Relaxed structures from a DFT study of interstitial F in Ge (Fd-3m); at the measured lattice

They can include metastable forms, forms that only their symmetry keeps from distorting, and reference structures, such as a clean host or a free molecule. Many lattices were held, and may come from another functional. Learned potentials proposed many of the starting structures, and made any amorphous part.

A supercell with the defect (1 F and 64 Ge atoms, charge -1), relaxed in r2SCAN:
65
Lattice="-11.3141 0.0001 0 -0.0001 11.3155 0 0 0 -11.3156" pbc="T T T"
Ge -10.613 0.702 -10.611
Ge -4.945 0.702 -10.614
Ge -7.769 3.545 -10.615
Ge -2.121 3.533 -10.594
Ge -10.613 6.37 -10.614
Ge -4.915 6.4 -10.644
Ge -7.782 9.195 -10.594
Ge -2.117 9.198 -10.564
Ge -6.359 2.125 -9.2
Ge -0.699 2.119 -9.19
Ge -9.19 4.956 -9.2
Ge -3.544 4.966 -9.209
Ge -6.349 7.772 -9.209
Ge -0.703 7.78 -9.172
Ge -9.196 10.617 -9.19
Ge -3.535 10.613 -9.172
Ge -7.778 0.709 -7.78
Ge -2.123 0.718 -7.77
Ge -10.606 3.537 -7.78
Ge -4.944 3.545 -7.789
Ge -7.77 6.371 -7.789
Ge -2.121 6.35 -7.777
Ge -10.597 9.193 -7.77
Ge -4.965 9.194 -7.777
Ge -9.197 2.118 -6.361
Ge -3.55 2.125 -6.368
Ge -0.699 4.947 -6.362
Ge -6.359 4.956 -6.368
Ge -9.19 7.766 -6.368
Ge -3.533 7.782 -6.379
Ge -6.368 10.617 -6.362
Ge -0.712 10.604 -6.37
Ge -7.778 3.536 -4.952
Ge -2.123 3.527 -4.962
Ge -7.788 9.192 -4.962
Ge -2.126 9.19 -4.964
Ge -10.615 0.699 -4.943
Ge -4.947 0.701 -4.945
Ge -10.613 6.368 -4.945
Ge -4.945 6.37 -4.945
Ge -6.368 2.118 -3.544
Ge -0.711 2.127 -3.532
Ge -9.196 4.947 -3.544
Ge -3.535 4.929 -3.541
Ge -6.386 7.78 -3.541
Ge -0.717 7.782 -3.525
Ge -9.187 10.604 -3.532
Ge -3.534 10.598 -3.525
Ge -7.788 0.718 -2.121
Ge -2.125 0.721 -2.118
Ge -10.597 3.527 -2.121
Ge -4.965 3.533 -2.123
Ge -2.118 6.32 -2.126
Ge -7.782 6.35 -2.123
Ge -10.593 9.19 -2.118
Ge -4.994 9.198 -2.126
F -2.164 9.151 -2.074
Ge -3.482 7.833 -0.76
Ge -9.19 2.125 -0.693
Ge -3.533 2.136 -0.71
Ge -0.703 4.929 -0.708
Ge -6.349 4.966 -0.7
Ge -9.178 7.782 -0.71
Ge -6.386 10.613 -0.707
Ge -0.717 10.598 -0.709

A supercell with the defect (1 F and 64 Ge atoms, charge -1), relaxed in PBEsol:
65
Lattice="-11.3141 0.0001 0 -0.0001 11.3155 0 0 0 -11.3156" pbc="T T T"
Ge -10.62 0.695 -10.621
Ge -4.945 0.702 -10.613
Ge -7.779 3.536 -10.611
Ge -2.122 3.536 -10.596
Ge -10.612 6.37 -10.613
Ge -4.937 6.378 -10.621
Ge -7.779 9.194 -10.596
Ge -2.122 9.194 -10.581
Ge -6.362 2.119 -9.196
Ge -0.698 2.119 -9.197
Ge -9.195 4.953 -9.196
Ge -3.545 4.953 -9.197
Ge -6.362 7.77 -9.197
Ge -0.708 7.78 -9.179
Ge -9.196 10.617 -9.197
Ge -3.535 10.608 -9.179
Ge -7.779 0.704 -7.779
Ge -2.122 0.719 -7.779
Ge -10.61 3.536 -7.779
Ge -4.947 3.536 -7.779
Ge -7.779 6.368 -7.779
Ge -2.122 6.353 -7.779
Ge -10.596 9.194 -7.779
Ge -4.962 9.194 -7.779
Ge -9.195 2.119 -6.363
Ge -3.545 2.119 -6.362
Ge -6.362 4.953 -6.363
Ge -0.698 4.953 -6.362
Ge -9.196 7.77 -6.362
Ge -3.535 7.78 -6.38
Ge -6.362 10.617 -6.362
Ge -0.708 10.607 -6.379
Ge -2.122 3.536 -4.962
Ge -7.779 9.194 -4.962
Ge -2.122 9.194 -4.977
Ge -10.612 0.702 -4.946
Ge -4.938 0.695 -4.938
Ge -7.779 3.536 -4.948
Ge -10.62 6.377 -4.938
Ge -4.945 6.37 -4.946
Ge -6.362 2.119 -3.545
Ge -0.708 2.136 -3.535
Ge -3.535 4.936 -3.535
Ge -9.196 4.953 -3.545
Ge -6.379 7.78 -3.535
Ge -0.726 7.798 -3.517
Ge -9.178 10.608 -3.535
Ge -3.517 10.589 -3.517
Ge -7.779 0.719 -2.122
Ge -2.122 0.734 -2.121
Ge -10.595 3.536 -2.122
Ge -4.962 3.536 -2.121
Ge -2.122 6.338 -2.122
Ge -7.779 6.353 -2.121
Ge -10.581 9.194 -2.121
Ge -4.977 9.194 -2.122
F -2.123 9.193 -2.121
Ge -9.196 2.119 -0.698
Ge -3.535 2.136 -0.708
Ge -0.708 4.936 -0.708
Ge -6.362 4.953 -0.698
Ge -9.178 7.78 -0.708
Ge -3.517 7.799 -0.726
Ge -6.379 10.608 -0.708
Ge -0.726 10.589 -0.726

A supercell with the defect (1 F and 64 Ge atoms, charge -1), relaxed in RPBE:
65
Lattice="-11.3141 0.0001 0 -0.0001 11.3155 0 0 0 -11.3156" pbc="T T T"
Ge -10.614 0.701 -10.615
Ge -4.945 0.702 -10.613
Ge -7.779 3.536 -10.61
Ge -2.122 3.536 -10.597
Ge -10.612 6.37 -10.613
Ge -4.943 6.372 -10.615
Ge -7.779 9.194 -10.597
Ge -2.122 9.194 -10.581
Ge -6.362 2.119 -9.196
Ge -0.699 2.12 -9.195
Ge -9.196 4.953 -9.196
Ge -3.544 4.952 -9.195
Ge -6.363 7.771 -9.195
Ge -0.708 7.78 -9.179
Ge -9.194 10.617 -9.195
Ge -3.536 10.608 -9.179
Ge -7.779 0.705 -7.779
Ge -2.122 0.719 -7.779
Ge -10.609 3.536 -7.779
Ge -4.948 3.536 -7.779
Ge -7.779 6.367 -7.779
Ge -2.122 6.353 -7.779
Ge -10.596 9.194 -7.779
Ge -4.962 9.194 -7.779
Ge -9.196 2.119 -6.362
Ge -3.544 2.12 -6.364
Ge -6.362 4.953 -6.362
Ge -0.699 4.952 -6.364
Ge -9.194 7.771 -6.364
Ge -3.535 7.78 -6.38
Ge -6.363 10.617 -6.364
Ge -0.708 10.608 -6.38
Ge -2.122 3.536 -4.962
Ge -7.779 9.194 -4.962
Ge -2.122 9.194 -4.978
Ge -10.612 0.702 -4.945
Ge -4.944 0.701 -4.944
Ge -7.779 3.536 -4.949
Ge -10.614 6.371 -4.944
Ge -4.945 6.37 -4.945
Ge -6.363 2.12 -3.544
Ge -0.708 2.136 -3.536
Ge -3.536 4.936 -3.536
Ge -9.194 4.952 -3.544
Ge -6.379 7.78 -3.536
Ge -0.717 7.788 -3.527
Ge -9.178 10.608 -3.536
Ge -3.527 10.599 -3.526
Ge -7.779 0.719 -2.122
Ge -2.122 0.734 -2.121
Ge -10.596 3.536 -2.121
Ge -4.962 3.536 -2.122
Ge -2.122 6.337 -2.122
Ge -7.779 6.353 -2.121
Ge -10.58 9.194 -2.121
Ge -4.978 9.194 -2.122
F -2.122 9.194 -2.121
Ge -9.194 2.12 -0.699
Ge -3.535 2.136 -0.708
Ge -0.708 4.936 -0.707
Ge -6.363 4.952 -0.699
Ge -9.178 7.78 -0.707
Ge -3.526 7.789 -0.717
Ge -6.379 10.608 -0.707
Ge -0.717 10.599 -0.716
